DFT results

HSE06@PBE predicts that an ultrathin sheet of ordered In0.5Ga0.5Te (remark: doubtful) has an ionization potential of 5.63 eV.

DFT-LDA gives hexagonal Pd4GeGa [P-6m2] (lattice parameters set to Pd4GeSi values) a density of states within about 0.2 eV of the Fermi level of 0.431 states/eV per atom.

MACE-MPA-0 (machine-learned potential) gives tetragonal Pb2NbTiO6 [P4mm] a volume of 13.8 Å³ per atom.

DFT (PBEsol) predicts that γ′-Fe3PdN (+3% (001) biaxial strain, out-of-plane dimension fixed) (remark: doubtful) has an energy relative to the unstrained cell of 28.08 meV/atom.

DFT (PBEsol) predicts that orthorhombic ZnAl [Cmmm] has a volume of 15.9 Å³ per atom.

DFT (PBEsol) predicts that orthorhombic Sr2HfTiO6 [Pmm2] (+2.4% (001) biaxial strain, out-of-plane dimension fixed) has a mean distance to the nearest neighbour of 2.106 Å, a shortest distance from Ti to its first shell of neighbours of 1.828 Å and a longest distance from Ti to its first shell of neighbours of 2.230 Å.

DFT-LDA predicts that cubic SrTiO3 [Pm-3m] has an energy relative to the P63/mmc structure of -61.54 meV/atom.

PET-OMAD-S (machine-learned potential) gives monoclinic WGeSi [Pm] (+1% isotropic strain within the (001) plane) a volume of 14.4 Å³ per atom.